Computed values

Compound  Space group  Method  Result
monoclinic Cd1 Hg1 Te2  Cm  r²SCAN+rVV10  average volume of mercury atoms by Bader partitioning 29.7 Å^3; average volume of cadmium atoms by Bader partitioning 24.6 Å^3; average volume of tellurium atoms by Bader partitioning 42.1 Å^3
Tl2HgNpBr6  R3  r²SCAN+U  average volume of thallium atoms by Bader partitioning 33.9 Å^3; average volume of mercury atoms by Bader partitioning 47.7 Å^3; average volume of neptunium atoms by Bader partitioning 19.6 Å^3; average volume of bromine atoms by Bader partitioning 41.3 Å^3
Li4TlSbO6  C2  DFT (r2SCAN)  average volume of lithium atoms by Bader partitioning 3.2 Å^3; average volume of thallium atoms by Bader partitioning 15.0 Å^3; average volume of antimony atoms by Bader partitioning 8.8 Å^3; average volume of oxygen atoms by Bader partitioning 14.8 Å^3
tetragonal Ga2 S4 Te1  I4/m  r²SCAN+rVV10  average volume of gallium atoms by Bader partitioning 12.0 Å^3; average volume of tellurium atoms by Bader partitioning 30.7 Å^3; average volume of sulfur atoms by Bader partitioning 26.6 Å^3
monoclinic Br4 I2 K2 Pa1  C2/m  r²SCAN+rVV10  average volume of potassium atoms by Bader partitioning 23.8 Å^3; average volume of protactinium atoms by Bader partitioning 21.1 Å^3; average volume of iodine atoms by Bader partitioning 52.5 Å^3; average volume of bromine atoms by Bader partitioning 41.6 Å^3
rhombohedral Cl9 Rb3 Sc2  R-3c  r²SCAN+rVV10  average volume of rubidium atoms by Bader partitioning 27.8 Å^3; average volume of scandium atoms by Bader partitioning 9.6 Å^3; average volume of chlorine atoms by Bader partitioning 31.0 Å^3
orthorhombic C4 Fe1 Y2  Ibam  DFT (r2SCAN)  average volume of yttrium atoms by Bader partitioning 13.7 Å^3; average volume of iron atoms by Bader partitioning 11.5 Å^3; average volume of carbon atoms by Bader partitioning 12.8 Å^3
Ba3Ca5  R-3m  DFT (r2SCAN)  average volume of barium atoms by Bader partitioning 54.7 Å^3; average volume of calcium atoms by Bader partitioning 47.3 Å^3
orthorhombic Al2 Ba1 Sr1  Amm2  DFT (r2SCAN)  average volume of barium atoms by Bader partitioning 34.4 Å^3; average volume of strontium atoms by Bader partitioning 25.6 Å^3; average volume of aluminum atoms by Bader partitioning 42.8 Å^3
orthorhombic Nb5 Pt3  Cmmm  DFT (r2SCAN)  average volume of niobium atoms by Bader partitioning 14.7 Å^3; average volume of platinum atoms by Bader partitioning 20.4 Å^3
tetragonal Ga2 Mn1 Nb1  P4/mmm  DFT (r2SCAN)  average volume of niobium atoms by Bader partitioning 15.8 Å^3; average volume of manganese atoms by Bader partitioning 13.0 Å^3; average volume of gallium atoms by Bader partitioning 16.3 Å^3
TiMnPt6  P4/mmm  DFT (r2SCAN)  average volume of titanium atoms by Bader partitioning 8.7 Å^3; average volume of manganese atoms by Bader partitioning 9.8 Å^3; average volume of platinum atoms by Bader partitioning 16.9 Å^3
orthorhombic Ho1 Ni1 Si2  Cmcm  DFT (r2SCAN)  average volume of holmium atoms by Bader partitioning 15.3 Å^3; average volume of nickel atoms by Bader partitioning 14.7 Å^3; average volume of silicon atoms by Bader partitioning 16.8 Å^3
monoclinic Ag1 Rh1 Y3  C2/m  DFT (r2SCAN)  average volume of yttrium atoms by Bader partitioning 18.9 Å^3; average volume of rhodium atoms by Bader partitioning 32.2 Å^3; average volume of silver atoms by Bader partitioning 34.2 Å^3
tetragonal B1 La1 Pd3  P4mm  DFT (r2SCAN)  average volume of lanthanum atoms by Bader partitioning 19.3 Å^3; average volume of palladium atoms by Bader partitioning 18.3 Å^3; average volume of boron atoms by Bader partitioning 8.8 Å^3
tetragonal Al8 Fe4 Gd1  I4/mmm  DFT (r2SCAN)  average volume of gadolinium atoms by Bader partitioning 16.9 Å^3; average volume of iron atoms by Bader partitioning 19.9 Å^3; average volume of aluminum atoms by Bader partitioning 11.8 Å^3
orthorhombic Cu2 Hg1 S4 Sn1  Pmn2₁  DFT (r2SCAN)  average volume of copper atoms by Bader partitioning 14.1 Å^3; average volume of mercury atoms by Bader partitioning 24.2 Å^3; average volume of tin atoms by Bader partitioning 19.0 Å^3; average volume of sulfur atoms by Bader partitioning 24.8 Å^3
Nb5GaB2  I4/mcm  DFT (r2SCAN)  average volume of niobium atoms by Bader partitioning 15.1 Å^3; average volume of gallium atoms by Bader partitioning 18.0 Å^3; average volume of boron atoms by Bader partitioning 11.3 Å^3
monoclinic Cl1 Mn3 Na2 O14 P4 Rb1  C2/c  r²SCAN+U  average volume of rubidium atoms by Bader partitioning 26.6 Å^3; average volume of sodium atoms by Bader partitioning 8.6 Å^3; average volume of manganese atoms by Bader partitioning 10.8 Å^3; average volume of phosphorus atoms by Bader partitioning 2.8 Å^3; average volume of oxygen atoms by Bader partitioning 15.7 Å^3; average volume of chlorine atoms by Bader partitioning 27.7 Å^3
monoclinic Ge9 Sb3 Ti20  Pm  DFT (r2SCAN)  average volume of titanium atoms by Bader partitioning 12.2 Å^3; average volume of germanium atoms by Bader partitioning 23.2 Å^3; average volume of antimony atoms by Bader partitioning 27.0 Å^3
tetragonal Ag1 Hf2 Pd3 Zr6  P4/mmm  DFT (r2SCAN)  average volume of hafnium atoms by Bader partitioning 17.9 Å^3; average volume of zirconium atoms by Bader partitioning 17.9 Å^3; average volume of palladium atoms by Bader partitioning 23.1 Å^3; average volume of silver atoms by Bader partitioning 24.2 Å^3
tetragonal Au13 Zn3  P4mm  DFT (r2SCAN)  average volume of gold atoms by Bader partitioning 18.1 Å^3; average volume of zinc atoms by Bader partitioning 11.5 Å^3
Rb3Sr2SbO6  C2/m  DFT (r2SCAN)  average volume of rubidium atoms by Bader partitioning 24.0 Å^3; average volume of strontium atoms by Bader partitioning 17.2 Å^3; average volume of antimony atoms by Bader partitioning 9.8 Å^3; average volume of oxygen atoms by Bader partitioning 16.0 Å^3
SrCu2Zn10  Fmmm  DFT (r2SCAN)  average volume of strontium atoms by Bader partitioning 17.5 Å^3; average volume of copper atoms by Bader partitioning 14.0 Å^3; average volume of zinc atoms by Bader partitioning 15.4 Å^3